Computed values

PBEsol ΔSCF on r2SCAN+rVV10 geometries predicts that a Cl atom (bonded to Ta; Cl-Ta 2.31 Å) of intact adsorbed TaCl5 on clean monoclinic HfO2(001) slab (coverage 0.95 per nm²) (remark: its lab check passed, but had no case like this; the surface is metastable, as it has a lower form; at best metastable, as a reacted form is lower) has a core-level Cl 2p3/2 binding energy (from the vacuum level of the adsorbate-free surface, calibrated to one measured line) of 204.49 eV.